Calculated properties

1. tetragonal ReOCl4 (space group I4): GW (G0W0 from r2SCAN) calculated width of the largest electronic gap close to E_F 2.129 eV, calculated E_LUMO − E_HOMO 2.129 eV